Simulation summary

We ran HSE06 ΔSCF on r²SCAN geometries on an In atom (with a share of the trapped electrons; neighbours O at 2.09, 2.15, 2.32 and 2.36 Å; nearest metal Ga at 2.67 Å; 1.62 Å from the defect) at an O vacancy (charge 0; the missing O was bonded to 1 In, 2 Ga and 1 Zn; nearest metals Ga at 1.6 Å, In at 1.6 Å, Zn at 1.9 Å, Ga at 3.2 Å and Ga at 3.2 Å) in amorphous In-Ga-Zn oxide (In:Ga:Zn = 1:2:1) (remark: not checked against measurements; a learned potential made the glass; includes a lasting rearrangement of the glass) and found that its In 3d core-level binding energy shift relative to the In average in the defect-free film is -0.32 eV. When a C atom (in a molecule with no bond to the surface; bonded to 2 H, O and C) of intact adsorbed EtOH on hydroxylated α-Al2O3(0001), with 15.3 bridging OH per nm² (coverage 0.73 per nm²) is calculated with r²SCAN on r²SCAN+rVV10 geometries, the ground-state Bader charge of C is 0.59 e, the atoms-in-molecules (AIM) charge on C with the core vacancy present and its charge counted is -0.55 e and the extra electrons in the adsorbate's Bader volumes with the core hole relative to the ground state (overestimate of charge transfer) is 0.08. When an isolated neutral Kr–Tl atom pair (lowest electronic state found, relative to the separate atoms) is calculated with scalar-relativistic CCSD(T) (remark: not checked against measurements; lacks spin-orbit coupling, which matters here), the interaction energy at a separation of 1.8 Å is 13.18 eV, the interaction energy at a separation of 2 Å is 6.794 eV, the interaction energy at a separation of 2.2 Å is 3.528 eV, the interaction energy at a separation of 2.4 Å is 1.815 eV, the interaction energy at a separation of 2.6 Å is 0.908 eV and the interaction energy at a separation of 2.8 Å is 0.431 eV. We ran HISS on a monovacancy in c-elemental silicon (net spin 0 μB at charge +2 and 1 μB at charge +1) (remark: may be wrong, to judge by measurements; such barriers missed their lab check, and real ones can be far lower) and found that its classical hole-capture energy barrier from the crossing of the configuration-coordinate curves, initial charge +1 is 0.01 eV and its activation barrier for capture of a hole at charge +1, Marcus model is 0.01 eV. When HfBr4 adsorbed on amorphous SiO2 with 4.1 F per nm² (coverage 0.69 per nm², intact) is calculated with r²SCAN+rVV10 (remark: one small patch, and a learned potential made the glass; the surface is metastable, as it has a lower form), the surface preparation energy (distortion to the adsorption geometry) is 0.03 eV, the ΔE_def of the adsorbate is 0.05 eV, the interaction energy (E_int) of the distorted fragments, adsorbate and surface is -0.66 eV, the non-local dispersion part of the adsorption energy is -0.47 eV, the zero-point vibrational energy difference upon adsorption is 0.01 eV and the highest normal-mode wavenumber of the adsorbate in the harmonic approximation is 278 cm-1. When Cr in an interstitial position in aluminium antimonide (AlSb) (space group F4̄3m) is calculated with DFT-HSE06 (remark: a lower state may be missing; this method missed its lab check), the highest stable defect charge state is 1 e. We ran r²SCAN+rVV10 on an SnS-type monolayer of GeS at the transition state of uniform polarization reversal (doped by two symmetric gates, carriers at 300 K, atoms held fixed) (remark: not checked against measurements) and found that its electronic free energy relative to its polar form with 10×10¹³ holes per cm² is 560.21 meV per 4-atom cell, its electronic free energy relative to its polar form with 3×10¹³ holes per cm² is 585.57 meV per 4-atom cell, its electronic free energy relative to its polar form with 1×10¹³ holes per cm² is 593.32 meV per 4-atom cell, its electronic free energy relative to its polar form with no carriers is 597.32 meV per 4-atom cell, its electronic free energy relative to its polar form with 1×10¹³ electrons per cm² is 576.62 meV per 4-atom cell and its electronic free energy relative to its polar form with 3×10¹³ electrons per cm² is 537.68 meV per 4-atom cell. We ran r²SCAN+rVV10//rev-vdW-DF2 on MoO₂(CH₃)Br* → MoO₂Br* + CH₃* on Mo(110) (remark: this method puts whole depositions too far uphill) and found that its surface reaction energy ΔE, each adsorbate in its own cell is -0.29 eV. We ran r²SCAN-D4/SMD//B3LYP-D4 on the aqueous cleavage of the Si-O bond of SiF3-OSi(OH)2F (a cluster model of SiO2) by water (helped by H3PO4) (3 further explicit waters, etchant at 1 mol/L, associative path) (remark: this method missed its lab check; no saddle was found, so a constrained structure stands in for it) and found that its G(TS1) − G(separated reactants) for Si–O formation at 25 °C is 27.7 kJ mol⁻¹. We ran LC-ωPBE-D3(BJ)/SMD//B3LYP-D4 on the hydrolysis of the Ge-Ge bond in Ge(GeH₃)₃-GeH₃ (a cluster model of germanium) in aqueous solution (3 further explicit waters, in pure water, direct path with no adduct) (remark: this method missed its lab check; no saddle was found, so a constrained structure stands in for it) and found that its G(TS1) − G(separated reactants) for Ge–O formation, Ge–Ge cleavage and H transfer at 25 °C is 199.2 kJ mol⁻¹. We ran HSE06-D3//r²SCAN+rVV10 on NH₃ adsorbed on fluorinated anatase TiO₂(101), with 5.2 terminal F and 5.2 bridging F per nm² (coverage 0.86 per nm², intact) (remark: not checked against measurements) and found that its adsorption energy E_ads (negative = exothermic) is -0.66 eV. We ran DFT-r2SCAN on an Ag atom occupying a Ta lattice site in Ta₄N₅ (space group I4/m) (remark: not checked against measurements) and found that its Ag impurity formation energy, referenced to bulk Ag and bulk Ta is 5.07 eV. When gaseous B(OiPr)3 (name: triisopropoxyborane) is calculated with PBE0-D3(BJ)//ωB97X-D3(BJ) (remark: not checked against measurements), the vertical IE is 9.49 eV and the ionization energy (adiabatic, cation rearranged) is 8.60 eV. When a surface Ti atom (bonded to 5 N, and to F of the adsorbate; 0.1 Å below the adsorbate-free surface's top heavy atom; one of 2 alike) beside intact adsorbed hexafluorobutadiene on clean TiN(100) (coverage 0.86 per nm²) is calculated with RPBE ΔSCF on r²SCAN+rVV10 geometries (remark: its lab check passed, but had no case like this; partly dissociated, with a bond stretched by over 18%; its calibration, in a metal, may not carry over; at best metastable, as a reacted form is lower), the Ti 2p3/2 XPS peak position on a Fermi-referenced binding-energy scale calibrated with one measured line is 455.02 eV. We ran HSE06 ΔSCF on r²SCAN geometries on an O atom (neighbours Ga at 1.82 Å (which has 4 O), Zn at 1.98 Å (4 O), In at 2.04 Å (5 O); 2.95 Å from the defect) at interstitial H (charge -1; as H on metal; nearest metals In at 1.8 Å, Ga at 2.8 Å, In at 3.1 Å, In at 3.1 Å and Zn at 3.2 Å) in underdense amorphous InGaZnO₄ of density 4.75 g/cm³ (remark: not checked against measurements; a learned potential made the glass; usually not the lowest form at this charge; without the cell's charged background, about 0.2 eV higher per unit of positive charge) and found that its O 1s core-level binding energy shift relative to the O average in the defect-free film is -0.75 eV. When initially bare Si0.5Ge0.5(100), with buckled dimers (p(2×2)), after adsorbing 13.1 F per nm² (1.23 nm² cell) is calculated with RPBE//r²SCAN+rVV10 (remark: a rebuilt layer, which a real surface needn't reach; one random arrangement of the alloy; r2SCAN+rVV10 missed its lab check on level shifts), the vacuum level shift relative to the unmodified surface, referenced to the electrostatic potential deep in the slab is 1.22 eV. We ran optB88-vdW//rev-vdW-DF2 on the reaction Cu(Cp)* → Cu(cyclo[CCHCHCHCH])* + H* on Al-terminated θ-CuAl2(001) (remark: this method puts whole depositions too far uphill) and found that its surface reaction energy ΔE, each adsorbate in its own cell is 0.07 eV. When gaseous OsO4⁺ (doublet, cation of: osmium tetroxide) is calculated with ωB97X-D3(BJ), the E_ZPE is 0.311 eV, the lowest harmonic vibrational frequency is 184 cm-1 and the highest harmonic frequency ω_max is 1124 cm-1. We ran scalar-relativistic MP2 on an isolated neutral B–Sn atom pair (lowest electronic state found, relative to the separate atoms) (remark: not checked against measurements) and found that its interaction energy at a separation of 0.4 Å is 993.3 eV, its interaction energy at a separation of 0.45 Å is 736.7 eV, its interaction energy at a separation of 0.5 Å is 556.9 eV, its interaction energy at a separation of 0.6 Å is 320.4 eV, its interaction energy at a separation of 0.7 Å is 187.7 eV and its interaction energy at a separation of 0.8 Å is 113.9 eV. We ran rev-vdW-DF2 on the reaction tmm* → CH2C(CH)CH2* + H* on Al-terminated RuAl(100) (tmm: trimethylenemethane) (remark: not checked against measurements) and found that its surface reaction energy ΔE, each adsorbate in its own cell is 0.74 eV. We ran TASK on r²SCAN geometries on the antiphase boundary on (110) in indium monophosphide (InP) (space group F4̄3m) (after sliding sideways from the ideal structure, repeated every 29 Å) (remark: not checked against measurements) and found that its computed band gap of the perfect crystal is 1.811 eV. When a shorted capacitor of tetragonal (P4mm) KNbO3 (001) between Rh-ended RhAl(001) electrodes (17 cation planes thick, ending in KO, CsCl-type RhAl strained to fit the film, abrupt single-domain model, planes counted from the interface that the polarization points away from) is calculated with r²SCAN+rVV10 (remark: not checked against measurements; the electrode is strained by up to 5.6%), the g(EF) for cation layer 1 is 0.049 per eV per cation, the g(EF) for cation layer 2 is 0.011 per eV per cation, the g(EF) for cation layer 3 is 0.00047 per eV per cation, the g(EF) for cation layer 4 is 0.00066 per eV per cation, the g(EF) for cation layer 5 is 7.3e-06 per eV per cation and the g(EF) for cation layer 6 is 6.7e-05 per eV per cation. When polar o-HfO₂ (Pca21) with 12.5% Al on the cation sublattice in adjacent-site clusters and 3.12% compensating vacancies on the O sublattice (stress-free, Hf28Al4O62 cell, uniform polarization reversal with oxygen crossing the cation planes, through Pbcm) is calculated with r²SCAN+rVV10, the transition-state volume per cation is 31.70 Å3 and the computed bandgap (at the transition state) is 4.13 eV. We ran HSE06 on r²SCAN geometries on slip by 1/3[2-1-10] on (0001) in germanium (Ge) (space group P6₃/mmc) (in the shuffle set) (remark: not checked against measurements; the cell has little or no gap) and found that its γ_usf with in-plane atomic positions held fixed and relaxation along the plane normal is 1608 mJ/m².